First-principles data

Formula; Symmetry; Functional; Result
Cs2KZrF6; I4/mmm; r²SCAN; volume 20.4 Å³ per atom
SnIBr; Pnma; an optimally tuned hybrid (PBE-based); "tuned share of exact exchange at short range 35.0 %; spread of the Wannier function that it's tuned on 3.43 Å²"
RbLi2TaO4; Ama2; r²SCAN; formation energy -2.59 eV per atom
CrF2; I41/a, tetragonal; r²SCAN+U+rVV10; net magnetic moment 0.00 μB per atom